Calculations on an O atom (bonded to 2 In, 1 Ga and 1 Zn; 2.97 Å from the defect) at an O vacancy holding one H (charge +1; as H on metal; the missing O was bonded to 2 In and 2 Zn; nearest metals Zn at 1.9 Å, In at 2.1 Å, In at 2.9 Å, Zn at 3.1 Å and Ga at 3.1 Å) in non-crystalline In–Ga–Zn oxide with [In]:[Ga]:[Zn] = 3:1:2 with r2SCAN meta-GGA (remark: not checked against measurements; a learned potential made the glass; without the cell's charged background, about 0.2 eV higher per unit of positive charge; with the core hole its sign may differ) yield a ΔE$_B$(O 1s, initial state) with respect to the pristine-film O average of -0.40 eV and a ΔE$_B$(O 1s, initial state) with respect to the same site in the defect-free cell of -0.10 eV.
With CCSD(T)//ωB97X-D3(BJ), we obtain for electron-impact polar dissociation of Cu(NH$_2$) gas to NH$_2$⁻ + Cu⁺ (remark: not checked against measurements) a thermochemical threshold at 0 K of 9.67 eV.
With transition-state theory on ωB97M-V//r2SCAN+rVV10, we obtain for the reaction AsH3(g) → AsH2* + H* (dissociative adsorption; AsH2 goes to the Al atom and H to the As atom) at two bonded surface atoms (bare Al and bare As) on AlAs(110) surface without adsorbates (1.36 nm² slab cell) (remark: r2SCAN+rVV10 missed its lab check on barriers; a higher saddle may lie on the way) a base-10 logarithm of the per-site rate (s⁻¹, per free site) of barrier crossing from the gas at 1 Torr and 400 °C of -2.0, a base-10 logarithm of the per-site rate (s⁻¹, per free site) of barrier crossing from the gas at 1 Torr and 550 °C of -1.1, a base-10 logarithm of the per-site rate (s⁻¹, per free site) of barrier crossing from the gas at 1 Torr and 700 °C of -0.4, a log10 k (s⁻¹) for barrier crossing from the adsorbed state, 400 °C of 2.6, a log10 k (s⁻¹) for barrier crossing from the adsorbed state, 550 °C of 4.4 and a log10 k (s⁻¹) for barrier crossing from the adsorbed state, 700 °C of 5.7.
Calculations on the F$_{\mathrm{C}}$–N$_{\mathrm{i}}$ center in 4H-carborundum (4H polytype, C(h) site, q = +1, S = 1/2, symmetry ~Cs) with PBEsol on HSE06 geometries (remark: a lower, rearranged state exists) yield a net unpaired spin on all carbon atoms combined of 0.32 electrons, a net unpaired spin on all fluorine atoms combined of 0.08 electrons, a net unpaired spin on all nitrogen atoms combined of 0.54 electrons and a net unpaired spin on all silicon atoms combined of 0.06 electrons.
Calculations on an isolated neutral Rb–Os atom pair (lowest-energy state found, separate α and β spatial orbitals) with scalar-relativistic r2SCAN yield an expectation value of S² at a separation of 0.8 Å of 0.75, an expectation value of S² at a separation of 0.9 Å of 0.75, an expectation value of S² at a separation of 1 Å of 0.75, an expectation value of S² at a separation of 1.1 Å of 0.75, an expectation value of S² at a separation of 1.2 Å of 0.75 and an expectation value of S² at a separation of 1.3 Å of 0.76.
With transition-state theory on optB88-vdW//r2SCAN+rVV10, we obtain for the reaction [C4H9O3P]H* + MoO2Cl2 → [C4H9O3P]MoO2Cl* + HCl at a full inhibitor layer of butylphosphonic acid (bound by BuPO3H2 + H* → PC4H10O3* + H2; 5.1 per nm²) on Si(100)-(2×1), with one H on each dimer atom (1.18 nm² cell, gas at 10 Pa) (remark: not checked against measurements; from a constrained structure, not a true saddle; the products lie above the transition state; with estimated vibrations) an activation energy for reaction out of the adsorbed state from the Arrhenius equation at 400 °C of 1.44 eV, a log10 of the rate constant from the adsorbed state in s⁻¹ at 400 °C of 1.5 and a log10 of the reaction probability at 400 °C of -13.2.
Calculations on outward diffusion of C at the W(110) surface (1.8 C atoms/nm², from its most stable site 2.15 to 4.3 Å deep to that up to 2.15 Å deep) with RPBE on rescaled rev-vdW-DF2 geometries yield a zero-point-exclusive overall barrier height of 1.70 eV.
With HSE06 ΔSCF on r2SCAN geometries, we obtain for an O atom (neighbours Zn at 1.96 Å (which has 4 O), Zn at 2.08 Å (4 O), In at 2.12 Å (6 O), In at 2.37 Å (5 O); 2.51 Å from the defect) at interstitial H (charge -1; as H on metal; nearest metals Zn at 1.7 Å, In at 1.9 Å, Zn at 2.6 Å, Zn at 2.8 Å and Zn at 3.2 Å) in amorphous In-Zn oxide (In:Zn = 1:3) (remark: not checked against measurements; a learned potential made the glass; usually not the lowest form at this charge; without the cell's charged background, about 0.2 eV higher per unit of positive charge) an O 1s chemical shift in binding energy, referenced to the average of all O sites in the defect-free film of -0.59 eV.
With r2SCAN meta-GGA, we obtain for Zr on Hf's site in monoclinic HfO2 (P21/c) (remark: this charge state isn't settled) a d$_{min}$(Zr–O), q = +1 of 2.05 Å and a displacement of Zr from the lattice site in charge state +1 of 0.06 Å.
Calculations on InEt3 adsorbed on bare amorphous InGaZnO4 (coverage 0.86 per nm², reacted: split into InC4H10 (on O) and C2H5 (on In), 1 In-C bond opened) with ωB97M-V//r2SCAN+rVV10 (remark: not checked against measurements; one small patch, and a learned potential made the glass; other products may be lower) yield a reactive chemisorption energy, gas-phase reference (negative = exothermic) of -2.99 eV.
Calculations on the V$_{\mathrm{Si}}$–H$_{\mathrm{i}}$ center in α-quartz silicon(IV) oxide (charge -1, atom: Si with 4 O at 1.56 to 1.66 Å, 2.8 Å from the defect) with r2SCAN ΔSCF (remark: such values missed their lab check; the frozen core may make Si's shifts 10 to 20% too large) yield an E$_B$(Si 2p) − E$_B$(Si 2p, perfect crystal) of -2.05 eV, an initial-state component of the silicon 2p XPS chemical shift, referenced to the defect-free host of -1.96 eV and a final-state contribution to the Si 2p core-level shift relative to the perfect crystal of -0.09 eV.
With ωB97X-D3(BJ), we obtain for gaseous Ge(O)Me2 (name: dimethyloxogermanium) a Ge partial atomic charge (Hirshfeld) of 0.54 e, an O partial atomic charge (Hirshfeld) of -0.48 e and a Hirshfeld fragment charge per coordinated methyl group of -0.03 e.